At the GAM level, a neutral selenium-site vacancy (7-fold site) in sodium cobalt selenide (Na6CoSe4) [No. 186] (44-atom cell) (remark: doubtful) shows a net spin magnetisation per cell of 10.04 μB.
According to r2SCAN+rVV10, a cadmium-for-copper substitution in rubidium copper titanium sulfide (Rb2Cu2TiS4) [No. 132] (1 in 8) has a net spin magnetisation per cell of 1 μB and a maximum local spin moment of 0.348 μB.
According to r2SCAN+rVV10, a bismuth-for-tellurium substitution in antiperovskite Na3TeH (1 in 8) has a net spin magnetisation per cell of 1 μB and a maximum local spin moment of 0.490 μB.
At the r2SCAN+D3(BJ)-ATM level, the neutral copper interstitial in YSO [No. 64] (36-atom cell) (remark: doubtful) shows a net spin magnetisation per cell of 0.333 μB and a maximum local spin moment of 0.093 μB.
According to rVV10, a neutral native chlorine interstitial in FeWO4Cl [No. 129] (28-atom cell) (remark: not the ground state) has a net spin magnetisation per cell of 19 μB and a maximum local spin moment of 3.763 μB.
At the r2SCAN+rVV10 level, a chromium-for-silicon substitution in MgSiO3 post-perovskite [No. 63] (8.33% Cr) shows a net spin magnetisation per cell of 2 μB and a maximum local spin moment of 1.818 μB.
According to DFT-r2SCAN, an aluminum-for-lithium substitution in ferroelectric LiNbO3 (1 in 8) has a net spin magnetisation per cell of 2 μB and a maximum local spin moment of 0.273 μB.
At the DFT-PBEsol level, a neutral lanthanum-site vacancy (7-fold site) in La3SbO7 [No. 63] (44-atom cell) shows a net spin magnetisation per cell of 2.967 μB and a maximum local spin moment of 0.427 μB.
At the DFT-r2SCAN level, Al substituting for B in MnB2TiO6 [R-3] (12.5% Al) shows a net spin magnetisation per cell of 20 μB and a maximum local spin moment of 4.368 μB.
At the r2SCAN+rVV10 level, a bismuth-for-manganese substitution in Sr2MnTe2F2 [No. 115] (1 in 4) shows a net spin magnetisation per cell of 4 μB and a maximum local spin moment of 4.459 μB.
At the rSCAN level, Ir substituting for Mg in geikielite (MgTiO3) [R-3] (1 in 8) shows a net spin magnetisation per cell of 1 μB and a maximum local spin moment of 0.230 μB.
At the DFT-r2SCAN level, a neutral zinc-site vacancy (site 2 of 3) in ordered Mg0.25Zn0.75O [No. 9] (32-atom cell) shows a net spin magnetisation per cell of 2 μB and a maximum local spin moment of 0.414 μB.
According to r2SCAN+rVV10, a chromium-for-zinc substitution (site 3 of 3) in 6H-ZnS [No. 186] (1 in 18) has a net spin magnetisation per cell of 4 μB and a maximum local spin moment of 3.450 μB.
At the DFT-PBEsol level, a tellurium-for-gallium substitution in rhombohedral LaGaO3 [No. 167] (1 in 6) shows a net spin magnetisation per cell of 0.921 μB and a maximum local spin moment of 0.262 μB.
At the BLYP level, a chlorine-for-iodine substitution (site 1 of 2) in cesium chromium iodide (CsCrI3) [No. 60] (1 in 24) shows a net spin magnetisation per cell of 32 μB and a maximum local spin moment of 3.705 μB.
According to DFT (LDA), a manganese-for-indium substitution in indium antimonide (InSb) [No. 156] (1 in 18) (remark: doubtful: the moment doesn't fit the electron count, so bands are partly filled on this k-mesh) has a net spin magnetisation per cell of 4.33 μB and a maximum local spin moment of 4.060 μB.
At the TASK level, a tin-for-phosphorus substitution in ordered In0.5Al0.5P0.25As0.75 [No. 115] (1 in 4) (remark: doubtful: the k-mesh, or the interpolation on it, may be too coarse) shows a net spin magnetisation per cell of 0.333 μB and a maximum local spin moment of 0.064 μB.
According to BLYP+U, the neutral lithium interstitial in cesium chromium vanadium chloride (CsCrVCl6) [No. 149] (27-atom cell) has a net spin magnetisation per cell of 19 μB and a maximum local spin moment of 3.301 μB.
At the DFT-r2SCAN level, a boron-for-copper substitution (site 1 of 2) in copper niobium oxide (Cu3Nb2O8) [No. 2] (1 in 6) (remark: not the ground state) shows a net spin magnetisation per cell of 4 μB and a maximum local spin moment of 0.662 μB.
According to DFT-r2SCAN, Al substituting for Si in BaSi2 [P4332] (1 in 32) has a net spin magnetisation per cell of 1 μB and a maximum local spin moment of 0.157 μB.
At the DFT (LDA) level, Re substituting for Ta in TaCo2 [Fd-3m] (1 in 8) (remark: doubtful) shows a net spin magnetisation per cell of 0.014 μB.
According to HISS, B substituting for O in Fe3AuO [Cmcm] (1 in 6) has a net spin magnetisation per cell of 60.19 μB and a maximum local spin moment of 3.438 μB.
At the SCAN+rVV10 level, a neutral arsenic-site vacancy in BaCuAsS4 [No. 82] (28-atom cell) shows a net spin magnetisation per cell of 0.999 μB and a maximum local spin moment of 0.261 μB.
At the DFT-PBEsol level, a silicon-for-oxygen substitution (next to 1 Sn) in Ruddlesden-Popper Ba2SnO4 [No. 139] (1 in 20) shows a net spin magnetisation per cell of 2 μB and a maximum local spin moment of 0.716 μB.